DFT results

According to r2SCAN meta-GGA, NiCo₂Ir (P4/mmm) (at 16 GPa) has a net spin moment of 1.3 μ_B/atom.